When a self-trapped hole center in the peroxide configuration (q = +2) in a low-density (4.75 g/cm³) a-InGaZnO₄ model (on atoms within a few Å of an O site at the VBM, initially bonded to Zn (1.87 Å), In (2.08 Å) and In (2.10 Å)) is calculated with HSE06 (relaxed in HSE06) (remark: a learned potential made the glass; not checked against measurements, and a related check on crystals missed; one site in one model), the U_eff is -0.91 eV.

When MnP-type rhodium germanide (r2SCAN cell and atomic positions, with c > a > b) is calculated with r2SCAN + SOC, the resistivity–mean free path product for transport along a, constant-λ approximation is 33.2 ×10⁻¹⁶ Ω m², the ρλ along the b axis at constant λ is 7.72 ×10⁻¹⁶ Ω m², the ρλ along the c axis at constant λ is 19.1 ×10⁻¹⁶ Ω m² and the resistivity × mean free path (constant MFP, based on direction-averaged conductivity) is 14.2 ×10⁻¹⁶ Ω m².